Calculated properties

[LDA] AsNb4P3 [No. 9], Cc ordering, 50% unlike pairs (remark: doubtful: it includes the strain energy of another functional's geometry): energy per atom referenced to the C2 atomic arrangement = -1.417 meV/atom